DFT results

r2SCAN+rVV10 run on butanal adsorbed on β-Si3N4(0001) with 6.0 NH2 and 6.0 NH per nm², molecular adsorption, coverage 0.67 nm⁻² (remark: at best metastable, as a reacted form is lower in r2SCAN+rVV10) finished: deformation energy of the surface = 0.01 eV, deformation energy of the adsorbate = 0.02 eV, interaction energy of the deformed adsorbate and surface = -0.55 eV, nonlocal dispersion term of the adsorption energy = -0.27 eV
r2SCAN+rVV10 run on SiCl2 adsorbed on the hydroxylated monoclinic HfO2 (-111) surface (2.3 terminal OH/nm² and 2.3 bridging OH/nm²), molecular adsorption, coverage 0.76 nm⁻² (remark: at best metastable, as a reacted form is lower in r2SCAN+rVV10) finished: deformation energy of the surface = 0.94 eV, deformation energy of the adsorbate = 0.54 eV, interaction energy of the deformed adsorbate and surface = -3.21 eV, nonlocal dispersion term of the adsorption energy = -0.30 eV, zero-point energy change on adsorption = 0.04 eV, highest harmonic wavenumber of the adsorbate = 591 cm-1
r2SCAN+rVV10 run on 2,2,6,6-tetramethyl-3,5-heptanedione (enol) adsorbed on α-cristobalite SiO2(101) with 2.4 OSiMe3 and 2.4 OH per nm², molecular adsorption, coverage 0.61 nm⁻² (remark: one of several forms of this termination) finished: deformation energy of the surface = 0.30 eV, deformation energy of the adsorbate = 0.03 eV, interaction energy of the deformed adsorbate and surface = -1.12 eV, nonlocal dispersion term of the adsorption energy = -0.68 eV
r2SCAN+rVV10 run on GaEt3 adsorbed on amorphous Al2O3 with 7.2 OH per nm², molecular adsorption, coverage 0.90 nm⁻² (remark: one small patch, and a learned potential made the glass; the surface is metastable, as it has a lower form) finished: deformation energy of the surface = 0.19 eV, deformation energy of the adsorbate = 0.32 eV, interaction energy of the deformed adsorbate and surface = -1.97 eV, nonlocal dispersion term of the adsorption energy = -0.53 eV
r2SCAN+rVV10 run on H2O adsorbed on chlorinated rutile TiO2(110), with 2.6 terminal Cl and 2.6 bridging Cl per nm², coverage 0.87 per nm², intact finished: deformation energy of the surface = 0.30 eV, deformation energy of the adsorbate = 0.02 eV, interaction energy of the deformed adsorbate and surface = -1.66 eV, nonlocal dispersion term of the adsorption energy = -0.18 eV, zero-point energy change on adsorption = 0.12 eV, highest harmonic wavenumber of the adsorbate = 3630 cm-1
r2SCAN+rVV10 run on benzotriazole adsorbed on bare TiN(100), coverage 0.86 per nm², intact (remark: the program warned about an electronic state) finished: deformation energy of the surface = 0.47 eV, deformation energy of the adsorbate = 0.10 eV, interaction energy of the deformed adsorbate and surface = -2.19 eV, nonlocal dispersion term of the adsorption energy = -0.39 eV
r2SCAN+rVV10 run on HCOOH adsorbed on Si(100)-(2×1), with one Cl on each dimer atom, coverage 0.85 per nm², intact (remark: at best metastable, as a reacted form is lower in r2SCAN+rVV10) finished: deformation energy of the surface = 0.00 eV, deformation energy of the adsorbate = 0.00 eV, interaction energy of the deformed adsorbate and surface = -0.24 eV, nonlocal dispersion term of the adsorption energy = -0.11 eV, zero-point energy change on adsorption = 0.01 eV, highest harmonic wavenumber of the adsorbate = 3659 cm-1
r2SCAN+rVV10 run on HCl on the fluorinated rutile SnO2(110) surface carrying 4.7 terminal and 4.7 bridging F atoms per nm², molecular adsorption, coverage 0.78 nm⁻² finished: deformation energy of the surface = 0.02 eV, deformation energy of the adsorbate = 0.00 eV, interaction energy of the deformed adsorbate and surface = -0.36 eV, nonlocal dispersion term of the adsorption energy = -0.12 eV, zero-point energy change on adsorption = 0.04 eV, highest harmonic wavenumber of the adsorbate = 2820 cm-1